At the scalar-relativistic r2SCAN level, an isolated system of one neutral scandium atom and one neutral bismuth atom (lowest state found, φ defined by V(r) = (Z_1Z_2e²/4πε_0r)φ(r)) (remark: not checked against measurements; lacks spin-orbit coupling, which matters here) shows a screening function Φ(R = 1.8 Å) of 0.000582, a screening function Φ(R = 2 Å) of 0.000177, a screening function Φ(R = 2.2 Å) of -5.13e-05 and a screening function Φ(R = 2.4 Å) of -0.000158.
According to scalar-relativistic r2SCAN, an isolated system of one neutral chlorine atom and one neutral iodine atom (lowest state found, φ defined by V(r) = (Z_1Z_2e²/4πε_0r)φ(r)) (remark: not checked against measurements) has a screening function Φ(R = 0.25 Å) of 0.181, a screening function Φ(R = 0.3 Å) of 0.144, a screening function Φ(R = 0.35 Å) of 0.114, a screening function Φ(R = 0.4 Å) of 0.0912, a screening function Φ(R = 0.45 Å) of 0.0747 and a screening function Φ(R = 0.5 Å) of 0.0623.